Simulation summary

a Si dangling bond (backed by two Si and one O) near the interface of Al2O3 on Si(001), 0.6 Å into the Si from interface 2, the lower (001) face of Si against Al2O3, total charge 0, reaction: Si-F + H2O → Si-OH + HF by HSE06 (remark: one path at one site in one model; an end point may not be fully relaxed; not checked against measurements) → energy of the initial state relative to the neutral passivated site alone and H2O in the gas -0.73 eV, energy of the transition state relative to the neutral passivated site alone and H2O in the gas 1.24 eV
As3≡Ga• dangling bond near the Al2O3/In0.5Ga0.5As(110) interface, 1.2 Å into the In0.5Ga0.5As from interface 1, the upper (110) face of In0.5Ga0.5As against Al2O3, total charge 0, reaction: Ga-H + H2O → Ga-OH + H2 by RPBE (remark: one path at one site in one model; not checked against measurements) → energy of the initial state relative to the neutral passivated site alone and H2O in the gas 0.21 eV, energy of the transition state relative to the neutral passivated site alone and H2O in the gas 0.98 eV
a Ge dangling bond (backed by two Si and one Ge) near the interface of SiO2 on relaxed Si0.25Ge0.75(001), 0.9 Å into the Si0.25Ge0.75 from interface 1, total charge 0, reaction: Ge-H + H2O → Ge-OH + H2 by HSE06 (remark: one path at one site in one model; the reactants have a lower arrangement; not checked against measurements) → energy of the initial state relative to the neutral passivated site alone and H2O in the gas 0.01 eV
a Si dangling bond (backed by two Si and one O) near the interface of HfSiO4 on Si(001), 0.6 Å into the Si from interface 2, the lower (001) face of Si against HfSiO4, total charge 0, reaction: Si-Cl + H2O → Si-OH + HCl by RPBE (remark: one path at one site in one model; not checked against measurements) → energy of the initial state relative to the neutral passivated site alone and H2O in the gas -0.08 eV, energy of the final state relative to the neutral passivated site alone and H2O in the gas 1.35 eV